Task: estimate the DFT (r2SCAN) result for a (011)-oriented surface of BaRh₂In₅ (#71) (top layer In, then Rh).
Answer: work function 3.89 eV

Task: estimate the DFT (r2SCAN) result for the (110) surface of Zr4RhIr (I422) (ending in half a plane of Zr over Zr).
Answer: work function 3.41 eV

Task: estimate the DFT (r2SCAN) result for a (101̄2)-oriented surface of ZrAuZn₄ (#191) (top layer 2 Zn, then ZrAu).
Answer: work function 4.40 eV

Task: estimate the DFT (r2SCAN) result for the (01-12) surface of Ca4IrO6 (R-3c) (ending in half a plane of Ca over O).
Answer: work function 1.44 eV

Q: What does r2SCAN+rVV10 give for the (010) surface of La4AsP3 (Cmmm) (ending in La2AsP over La2P2)?
A: The work function is 3.91 eV.

Measurements on Mo2C (phase not stated) find a work function of 4.74 eV.
Q: What does DFT (r2SCAN) give for a (101)-oriented surface of Mo₂C (#58) (top layer Mo, then C)?
A: The work function is 4.17 eV.

Task: estimate the DFT (r2SCAN) result for the (110) surface of LaPtSi2 (Cmcm) (ending in La over Si).
Answer: work function 2.93 eV

Task: estimate the DFT (r2SCAN) result for a (101)-oriented surface of MnFeCo₂ (#123) (top layer a half-occupied layer of Fe, then Co).
Answer: work function 4.17 eV

Q: What does DFT (r2SCAN) give for a (001)-oriented surface of LaNi₂B₂C (#139) (top layer LaC, then B)?
A: The work function is 1.94 eV.

Q: What does DFT (r2SCAN) give for the (001) surface of Mn2Fe3Ga3 (Pmmm) (ending in Mn over Ga)?
A: The work function is 4.57 eV.

Task: estimate the DFT (r2SCAN) result for a (001)-oriented surface of MgHf₂In₃ (#65) (top layer MgIn₂, then Hf₂In).
Answer: work function 3.99 eV

Q: What does DFT (r2SCAN) give for the (001) surface of Ba2AgAu3Zn4 (P-4m2) (ending in Ba over Au)?
A: The work function is 1.83 eV.

Task: estimate the r2SCAN+rVV10 result for the (110) surface of antiperovskite Ba3SnO (Pm-3m) (ending in half a plane of Ba over BaSnO).
Answer: work function 1.70 eV

Task: estimate the DFT (r2SCAN) result for a (100)-oriented surface of NdCrOSe₂ (#12) (top layer Se, then O).
Answer: work function 5.37 eV

Q: What does r2SCAN+rVV10 give for a (311)-oriented surface of Sr₈N₄S (#216) (top layer a half-occupied layer of Sr, then Sr and Sr)?
A: The work function is 2.20 eV.

Q: What does DFT (r2SCAN) give for a (001)-oriented surface of IrCuAl₂ (#67) (top layer 2 Cu, then Al)?
A: The work function is 4.25 eV.

Task: estimate the DFT (r2SCAN) result for the (100) surface of CaMg4Au (Pmma) (ending in Mg over Mg and Mg).
Answer: work function 3.58 eV

Task: estimate the DFT (r2SCAN) result for a (010)-oriented surface of LaNiGa₂ (#65) (top layer Ga, then La).
Answer: work function 4.38 eV

Task: estimate the DFT (r2SCAN) result for a (0001)-oriented surface of TbZnSn (#194) (top layer a half-occupied layer of Tb, then Sn).
Answer: work function 2.20 eV

Task: estimate the DFT (r2SCAN) result for a (100)-oriented surface of eta-Nb₃Fe₃N (top layer a half-occupied layer of Nb, then Nb).
Answer: work function 3.65 eV

Task: estimate the DFT (r2SCAN) result for the (011) surface of Zr4CN (Imma) (ending in N over 4 Zr).
Answer: work function 4.52 eV

Q: What does DFT (r2SCAN) give for a (101̄0)-oriented surface of D019 Ni₃Sn (top layer NiSn, then 2 Ni)?
A: The work function is 4.50 eV.

Q: What does DFT (r2SCAN) give for the (110) surface of Zr5Ni4Al (P4/m) (ending in Zr over Ni)?
A: The work function is 3.45 eV.

Q: What does DFT (r2SCAN) give for a (101)-oriented surface of GeMoO₄ (#109) (top layer O, then MoO₂)?
A: The work function is 5.25 eV.